{"compound": "low-density a-InGaZnO₄ model with ρ = 5.53 g·cm⁻³", "system": "O atom (of a hydroxyl; neighbours Ga at 1.94 Å (which has 4 O), Zn at 2.08 Å (4 O), Zn at 2.11 Å (4 O); H at 0.986 Å; 0.99 Å from the defect) at interstitial H (charge +1; as a hydroxyl; nearest metals Zn at 2.5 Å, Ga at 2.5 Å, Zn at 2.5 Å, Ga at 2.7 Å and Zn at 3.0 Å), broadening width 1 eV, energies corrected to reproduce the experimental peak in ZnO", "method": "r2SCAN with half a core hole", "remark": "such values missed their lab check; a learned potential made the glass", "oxygen K-edge XAS onset (0.25 Mb cross-section threshold) [eV]": 534.65, "E_centroid (O K-edge XAS, 528–548 eV) [eV]": 540.18, "X-ray energy at which the O K-edge absorption has its only peak [eV]": 539.2}
{"compound": "Ga-Zn-O in the amorphous phase (Ga:Zn at. ratio 1:1)", "system": "O atom (neighbours Ga at 1.83 Å (which has 4 O), Zn at 1.90 Å (3 O), Zn at 1.96 Å (4 O)), quenched sample no. 5, free of defects, convolved with a 1 eV broadening function, energies calibrated on the observed peak of ZnO", "method": "r2SCAN with a full core hole", "remark": "such values missed their lab check; a learned potential made the glass", "oxygen K-edge XAS onset (0.25 Mb cross-section threshold) [eV]": 532.04, "E_centroid (O K-edge XAS, 528–548 eV) [eV]": 538.28, "energy position of peak 1 of 3 in the O K-edge X-ray absorption near-edge structure [eV]": 533.8, "position of the 2nd of 3 oxygen K-edge absorption peaks [eV]": 537.4, "O K-edge XAS peak energy E_peak (3rd of 3) [eV]": 543.1}